DFT results

| Compound | Case | Theory | Remark | Result |
|---|---|---|---|---|
| the reaction SiH4* + Cl* → SiH3* + HCl* on Ir(111) precovered with 7.8 Cl per nm² | 1.03 nm² cell | optB88-vdW//rev-vdW-DF2 | the same calculation in rev-vdW-DF2 missed its lab check on clean surfaces' barriers; a pose with a barely broken bond is lower; an adsorbed state may be short-lived; only a state on top of the layer, and a chemisorbed one may have been missed; it may split as it lands; the search may have missed a lower arrangement of the layer; only an estimate, as no saddle converged; the top lies below the separated reactants or products | barrier height from the separately adsorbed reactants -0.33 eV |
| the reaction Ni(tmeda)Cl2* + AlH2* → Ni(tmeda)Cl* + AlH2Cl* on Al-terminated NiAl(100) | tmeda: tetramethylethylenediamine | rev-vdW-DF2 | this method missed its lab check; the barrier may be too low, as DFT didn't follow the whole path; the barrier may be far too high, as the path may not begin at the reactant's lowest pose | barrier height from the separately adsorbed reactants 0.88 eV |
| reaction Cu(dmap)* + H* → Cu* + Hdmap* on Al/Cu-terminated η2-CuAl(001) (axes b < c < a) | Hdmap: 1-dimethylamino-2-propanol, dmap: 1-dimethylamino-2-propoxide | r²SCAN+rVV10//rev-vdW-DF2 | the same calculation in rev-vdW-DF2 missed its lab check; the saddle is only one stage's, and another may be higher; DFT didn't follow the whole path | barrier height from the separately adsorbed reactants 2.18 eV |
| reaction Ru(C6H6)(chd)* + O* → Ru(cyclo[CH2CHCHCHCHCH])(C6H6)* + OH* on Ru(10-15) precovered with 5.9 O per nm² | 1.69 nm² cell, chd: 1,3-cyclohexadiene | optB88-vdW//rev-vdW-DF2 | the same calculation in rev-vdW-DF2 missed its lab check on clean surfaces' barriers; the layer rearranges into a higher form than its reference, and a lower one may exist; an adsorbate's ring lies on the surface, and has nearly left its metal; the barrier may be far too high, as the path may not begin at the reactant's lowest pose; the search may have missed a lower arrangement of the layer | barrier height from the separately adsorbed reactants 1.73 eV |
| reaction Rh(acac)(cod)* + O* → Rh(cod)* + CH3C(O)2CHC(CH3)O* on Rh(111) precovered with 5.1 O per nm² | 1.57 nm² cell, acac: acetylacetonate, cod: 1,5-cyclooctadiene | rev-vdW-DF2 | this method missed its lab check on clean surfaces' barriers; the barrier may be far too high, as the path may not begin at the reactant's lowest pose; the barrier may be too low, as DFT didn't follow the whole path; DFT didn't follow the whole path | barrier height from the separately adsorbed reactants 1.63 eV |
| reaction SiI* + H* → HI* + Si* on Si/Ti-terminated Ti5Si3(0001) | - | r²SCAN+rVV10//rev-vdW-DF2 | the same calculation in rev-vdW-DF2 missed its lab check; run without spin, with rev-vdW-DF2's change with spin added; the program warned about an electronic state; a much lower path may exist; the path's real top is probably higher; only an estimate, as no saddle converged | barrier height from the separately adsorbed reactants 2.77 eV |
| reaction TaH(NH2)Cp2* + H* → Ta(NH2)Cp2* + H2* on N-terminated ε-TaN(10-11) | - | r²SCAN+rVV10//rev-vdW-DF2 | the same calculation in rev-vdW-DF2 missed its lab check; an adsorbate's ring lies on the surface, and has nearly left its metal; the path's real top is probably higher; only an estimate, as no saddle converged; a reactant or product has no intact minimum | barrier height from the separately adsorbed reactants 1.67 eV |
| the reaction Al(N(CH3)2)3* + ZrCl4* → Al(N(CH3)2)3Cl* + ZrCl3* on Al-terminated D023-ZrAl3(110) | - | rev-vdW-DF2 | this method missed its lab check | barrier height from the separately adsorbed reactants 1.46 eV |
| MoCl₄* + H* → MoCl₃* + HCl* on Si-terminated tetragonal MoSi₂(112) at a precoverage of 7.3 H/nm² | surface cell area 1.24 nm² | optB88-vdW//rev-vdW-DF2 | the same calculation in rev-vdW-DF2 missed its lab check on clean surfaces' barriers; the barrier may be too high, as the path starts above the reactants' lowest state; the surface itself rearranges; the layer rearranges into a higher form than its reference, and a lower one may exist; the barrier may be too low, as DFT didn't follow the whole path; only an estimate, as no saddle converged | barrier height from the separately adsorbed reactants 1.50 eV; ΔE_TS relative to the clean surface (gas-phase reference for both) 1.02 eV |
| reaction Ti(N(CH3)2)2Cl2* + Si* → Ti(N(CH3)2)2Cl* + SiCl* on Si/Ti-terminated C54-TiSi2(131) (axes a < b < c) | - | rev-vdW-DF2 | this method missed its lab check; the saddle has no imaginary mode on a rigid slab; the barrier may be too low, as DFT didn't follow the whole path | barrier height from the separately adsorbed reactants 1.31 eV |